Calculated properties

MoReS2Te2 (Cm) by PBE+D3(BJ) → E_f -0.4 eV/atom
SrPd2AsSb (I4mm, no. 107) by LDA → calculated band gap 0.0 eV
gallium selenide, atomically thin sheet by HSE06 → ionization energy 6.4 eV
tungsten disulfide, atomically thin sheet, bilayer, 180° twist, S on top of W by PBE+D3(BJ) → calculated band gap 1.4 eV
BaEuCoAgAs2 (Pmm2, no. 25), 1/1 superlattice by MACE-MPA-0 (machine-learned potential) → bulk modulus K 50 GPa
Ga2TeSe, sheet by LDA (remark: doubtful) → CBM depth below vacuum 4.3 eV
wurtzite gallium arsenide (P6_3mc, no. 186) by GW (G₀W₀@PBE) → calculated band gap 1.3 eV [experiment: GaAs (phase not stated): band gap 1.42 eV (crystalline material)]
NbMoS4 (P-6m2, no. 187) by LDA (remark: doubtful: it includes the strain energy of another functional's geometry) → E_f -1.2 eV/atom